First-principles data

crystal, space group, system, method, result
Fe5Co7Pt2, C2/m, "neutral Co-on-Fe antisite (next to 8 Co), 28-atom cell", DFT-HSE06, average DOS within approximately ±0.4 eV of the Fermi level 0.350 states/eV per atom; spin polarisation near the Fermi level -36.30 %; total spin moment per cell 59.64 μ_B; highest spin moment of any atom 3.333 μ_B
Mg4Rh2Ag3, "P-3m1, No. 164", "neutral Ag-on-Rh antisite, supercell of 36 atoms", optB88-vdW, average DOS within approximately ±0.4 eV of the Fermi level 0.320 states/eV per atom
IrCo2Al4, Cmmm, -, WC, average DOS within approximately ±0.4 eV of the Fermi level 0.475 states/eV per atom
BaPtSnGe2, "I4mm, No. 107", -, DFT-PBEsol, average DOS within approximately ±0.4 eV of the Fermi level 0.355 states/eV per atom
Ti2W3N5, "P-6m2, No. 187", "B-on-N substitution (site 2 of 3), 1/20 substitution", DFT-PBEsol, average DOS within approximately ±0.4 eV of the Fermi level 0.292 states/eV per atom
NbRh3, Pm-3m, "Na substituting for Nb, 12.5% Na", DFT-r2SCAN, average DOS within approximately ±0.4 eV of the Fermi level 0.676 states/eV per atom
MgAuSe2O6, P-1, -, HISS, average DOS within approximately ±0.4 eV of the Fermi level 0.177 states/eV per atom
CdSn7O8, P4mm, -, rVV10, average DOS within approximately ±0.4 eV of the Fermi level 0.099 states/eV per atom